Formula  Space group  Case  Theory  Shortest I-N distance [Å]  Shortest I-Hf distance [Å]  Distance of I from the nearest ideal Hf site (a vacated one) [Å]
cubic HfN  Fm-3m, No. 225  I trapped at a vacancy of Hf, I coordinated by 6 N and 12 Hf  DFT (r2SCAN)  2.64  3.07  0.00